{"formula": "hydroxylated (101) face of α-cristobalite SiO2 with 4.9 OH nm⁻² present as single silanols", "case": "band of the O-H stretch of hydrogen-bonded OH bonded to In and Si (one mode per cell) at the reacting site after the step O-H* + InMe3 → O-InMe2* + CH4, cell area 1.6 nm²", "xc": "r2SCAN+rVV10", "remark": "the product may have lower forms", "mean length of the bonds involved in the stretch [Å]": 0.975, "Cartesian interatomic force constant along the bond [eV/Å²]": 44.4, "length of the H···O hydrogen bond [Å]": 2.19}
{"formula": "bare Cu(111) slab", "case": "reaction HfCp(NMe2)3 → C11H22HfN3* + H* (by C-H scission; HfCp(NMe2)3 = (cyclopentadienyl)tris(dimethylamido)hafnium), supercell area 0.88 nm², p_gas = 10 Pa", "xc": "transition-state theory on r2SCAN+rVV10", "remark": "this method missed its lab check on sticking probabilities; crowded by its periodic images", "Arrhenius activation energy for reaction from the adsorbed state (250 °C) [eV]": 0.59, "log10 of the pre-exponential factor for the reaction from the adsorbed state in s⁻¹ at 250 °C": 15.0, "log k (base 10, k in s⁻¹) for the surface reaction from the adsorbed state at 250 °C": 9.3}